{"formula": "clean (100) surface of TiN", "case": "reaction [C4H9S]* + Mo(CO)6 → [C4H9S]Mo(CO)5* + CO at a full inhibitor layer of butanethiol (bound by BuSH → C4H9S* + ½ H2; 5.6 per nm²), 1.78 nm² supercell", "xc": "r2SCAN+rVV10", "remark": "not checked against measurements; from a constrained structure, not a true saddle; the reference layer relaxed to a lower form", "transition-state energy (relative to the separated reactants) [eV]": 4.73}
{"formula": "amorphous SiO2 with 4.1 OH per nm²", "case": "bis(N,N'-diisopropylacetamidinato)cobalt adsorbed on a full inhibitor layer of (dimethylamino)trimethylsilane (bound by SiMe3(NMe2) + H* → SiC3H9* + C2H7N; 2.8 per nm²), 1.45 nm² cell", "xc": "rev-vdW-DF2//r2SCAN+rVV10", "remark": "not checked against measurements; one patch of a glass that a learned potential made; the slab has a lower form", "molecular adsorption energy (negative if bound) [eV]": -0.72}
{"formula": "bare W(110) surface", "case": "triisobutylaluminium adsorbed on a full inhibitor layer of (dimethylamino)trimethylsilane (bound by SiMe3(NMe2) → SiC5H14N* + ½ H2; 2.0 per nm²), less one molecule per cell,, 1.48 nm² supercell", "xc": "optB88-vdW//r2SCAN+rVV10", "remark": "not checked against measurements", "molecular adsorption energy (negative if bound) [eV]": -1.88}
{"formula": "bare Cu(111) surface", "case": "reaction HfCp2Me2 → HfC11H13* + CH3* (HfCp2Me2 = bis(cyclopentadienyl)dimethylhafnium) at a full inhibitor layer of aniline (bound by aniline → C6H6N* + ½ H2; 5.4 per nm²), less one molecule per cell,, in-plane cell area 1.48 nm², pressure of the gas 10 Pa", "xc": "transition-state theory on r2SCAN+rVV10", "remark": "not checked against measurements; a surface atom is drawn up, over an unknown barrier; from a constrained structure, not a true saddle; with estimated vibrations", "log10 of the prefactor of the reaction from the adsorbed state in s⁻¹ (250 °C)": 12.0, "log10 of the rate constant of the reaction from the adsorbed state in s⁻¹ (250 °C)": -33.6}
{"formula": "bare Ru(10-10) surface", "case": "reaction MoF6 → MoF5* + F*, in-plane cell area 0.92 nm², pressure of the gas 10 Pa", "xc": "transition-state theory on rev-vdW-DF2//r2SCAN+rVV10", "remark": "this method missed its lab check on sticking probabilities; its electronic state is in doubt; r2SCAN+rVV10's magnetism here may be an artefact", "log10 of the net rate per site in s⁻¹, ignoring competing reactions (150 °C)": 4.2, "log10 of the net rate per site in s⁻¹, ignoring competing reactions (250 °C)": 4.2, "log10 of the net rate per site in s⁻¹, ignoring competing reactions (350 °C)": 4.1, "log10 of the net rate per site in s⁻¹, ignoring competing reactions (450 °C)": 3.9}
{"formula": "amorphous HfO2 with 6.7 OH/nm²", "case": "reaction O-H* + HfCl4 → O-HfCl3* + HCl at a full inhibitor layer of p-toluidine (bound by toluidine + OH* → C7H8N* + H2O; 4.2 per nm²), in-plane cell area 1.19 nm², pressure of the gas 10 Pa", "xc": "transition-state theory on r2SCAN+rVV10", "remark": "not checked against measurements; an unconfirmed saddle; one patch of a glass that a learned potential made; other bonds change too; with estimated vibrations", "log10 of the net rate per site in s⁻¹, ignoring competing reactions (150 °C)": -17.0, "log10 of the net rate per site in s⁻¹, ignoring competing reactions (250 °C)": -14.0, "log10 of the net rate per site in s⁻¹, ignoring competing reactions (350 °C)": -11.9}
{"formula": "amorphous RuO2 film on Ru(0001) bearing 3.8 OH/nm² (model of the native oxide on Ru)", "case": "reaction O-H* + Mo(NtBu)2(NMe2)2 → O-Mo(NtBu)(NHtBu)(NMe2)2* (Mo(NtBu)2(NMe2)2 = bis(tert-butylimido)bis(dimethylamido)molybdenum), 1.57 nm² supercell", "xc": "r2SCAN+rVV10", "remark": "not checked against measurements; one patch of a glass that a learned potential made", "reaction energy (from the separated reactants to the adsorbed products) [eV]": -2.77}
{"formula": "bare Mo(110) surface", "case": "reaction MoO2Cl2 → MoOCl2* + O* at a full inhibitor layer of (dimethylamino)dimethyl(octyl)silane (bound by SiMe2(nOct)(NMe2) → SiC12H28N* + ½ H2; 2.6 per nm²), less one molecule per cell,, in-plane cell area 1.54 nm², pressure of the gas 10 Pa", "xc": "transition-state theory on r2SCAN+rVV10", "remark": "not checked against measurements; from a constrained structure, not a true saddle; the adsorbed precursor is ionized, so this holds only at about one per cell; the rate leaves out the wait in a deeper state, so may be far too fast; the top may be a constrained point on the way into the layer; with estimated vibrations", "log10 of the prefactor of the reaction from the adsorbed state in s⁻¹ (400 °C)": 12.2}